| formula | space group | theory | Voigt–Reuss–Hill shear modulus [GPa] | Hill Young's modulus EH [GPa] | stiffness matrix element C11 [GPa] | stiffness matrix element C12 [GPa] | stiffness matrix element C44 [GPa] | ν (Hill average) |
|---|---|---|---|---|---|---|---|---|
| Ti2TaSn | Fm-3m | MACE-MPA-0 (machine-learned potential) | 56.62 | 151.1 | 198.7 | 129.3 | 78.65 | 0.335 |